First-principles data

Crystal; Space group; Functional; Calculated direct gap Eg,dir [eV]
La3AsOS2; C2/m; HSE; 0.900